First-principles data

* cubic NbRuSb(110)/tetragonal CuAlTe2(110) interface: r2SCAN+rVV10 W_sep 1.94 J m-2, smallest cross-interface atomic separation 2.57 angstrom, dipole potential step across the interface 0.137 eV
* orthorhombic CrB4(101)/orthorhombic BaCO3(101) interface: r2SCAN+rVV10 (remark: this method failed a lab check: work of separation) W_sep 0.640 J m-2
* cubic Ir2P(110)/orthorhombic InGaN2(100) [wurtzite (11-20)] interface: r2SCAN+rVV10 (remark: this method failed a lab check: work of separation) W_sep 2.00 J m-2
* cubic LaRh2(110)/cubic CdTe(110) interface: r2SCAN+rVV10 (remark: this method failed a lab check: work of separation) W_sep 1.77 J m-2
* orthorhombic Mg2SiO4(100)/TiO2(100) [P42/mnm] interface: r2SCAN+rVV10 W_sep 1.73 J m-2, smallest cross-interface atomic separation 1.91 angstrom, dipole potential step across the interface -2.69 eV
* P4/mmm FePt(001) on Fd-3m LaRh2(100), fit 2: r2SCAN+rVV10 W_sep 4.13 J m-2, smallest cross-interface atomic separation 2.56 angstrom, work function of FePt minus that of LaRh2 0.641 eV
* cubic Al(100)/hexagonal ZnS(10-10) [4H polytype] interface, fit 4: r2SCAN+rVV10 (remark: this method failed a lab check: work of separation) W_sep 0.840 J m-2
* rhombohedral PtCoO2(01-12)/orthorhombic BaTiO3(010) interface: r2SCAN+rVV10 (remark: this method failed a lab check: work of separation) W_sep 0.898 J m-2
* tetragonal Ti5Si4(001)/hexagonal PtSb(10-11) interface: r2SCAN+rVV10 W_sep 3.31 J m-2, smallest cross-interface atomic separation 2.37 angstrom, work function of Ti5Si4 minus that of PtSb -1.40 eV
* orthorhombic SrSnO3(010)/tetragonal Ba2ZrO4(001) interface: r2SCAN+rVV10 W_sep 3.13 J m-2, smallest cross-interface atomic separation 2.04 angstrom, dipole potential step across the interface 2.04 eV
* cubic TmTl(100)/tetragonal Ba4As2O(001) interface: r2SCAN+rVV10 (remark: this method failed a lab check: work of separation) W_sep 0.998 J m-2
* hexagonal TiB2(10-11)/hexagonal NbN(10-10) interface: r2SCAN+rVV10 W_sep 3.05 J m-2, smallest cross-interface atomic separation 1.53 angstrom, work function of TiB2 minus that of NbN -0.988 eV
* tetragonal NdOCl(001)/orthorhombic PbBi2S4(001) interface: r2SCAN+rVV10 W_sep 0.327 J m-2, smallest cross-interface atomic separation 3.22 angstrom, dipole potential step across the interface 0.204 eV
* cubic Al(110)/monoclinic CuAl(001) interface, fit 4: r2SCAN+rVV10 W_sep 2.57 J m-2, smallest cross-interface atomic separation 2.35 angstrom, work function of Al minus that of CuAl -0.438 eV
* F-43m ZnS(110) on F-43m CdTe(110): r2SCAN+rVV10 W_sep 0.248 J m-2, smallest cross-interface atomic separation 2.66 angstrom, dipole potential step across the interface 0.335 eV
* orthorhombic CoAsS(120)/rhombohedral BaTiO3(11-20) interface: r2SCAN+rVV10 W_sep 0.818 J m-2, smallest cross-interface atomic separation 1.87 angstrom, dipole potential step across the interface 0.795 eV
* Pm-3m NdCd(110) on Fm-3m Cu(111), fit 3: r2SCAN+rVV10 W_sep 2.61 J m-2, smallest cross-interface atomic separation 2.65 angstrom, work function of NdCd minus that of Cu -1.46 eV
* trigonal CaZn2P2(0001)/monoclinic GdTaO4(010) interface: r2SCAN+rVV10 W_sep 0.766 J m-2, smallest cross-interface atomic separation 2.10 angstrom, dipole potential step across the interface 0.750 eV
* R-3c Ga2O3(10-11) on F-43m BP(110): r2SCAN+rVV10 W_sep 2.39 J m-2, smallest cross-interface atomic separation 1.45 angstrom, dipole potential step across the interface -0.765 eV
* cubic Li(100)/cubic NdZn(100) interface, fit 4: r2SCAN+rVV10 W_sep 1.60 J m-2, smallest cross-interface atomic separation 2.52 angstrom, work function of Li minus that of NdZn -1.00 eV
* cubic SrHg(110)/cubic SiGe(110) interface: r2SCAN+rVV10 (remark: this method failed a lab check: work of separation) W_sep 2.03 J m-2
* orthorhombic BaI2(101)/monoclinic Nb2O5(100) interface: r2SCAN+rVV10 W_sep 0.484 J m-2, smallest cross-interface atomic separation 2.64 angstrom, dipole potential step across the interface 0.00270 eV
* trigonal AgScSe2(0001)/orthorhombic Ag3PSe4(010) interface: r2SCAN+rVV10 W_sep 0.781 J m-2, smallest cross-interface atomic separation 2.56 angstrom, dipole potential step across the interface -1.16 eV
* Fm-3m Ag(100) on I-4 InPS4(100): r2SCAN+rVV10 (remark: this method failed a lab check: work of separation) W_sep 0.958 J m-2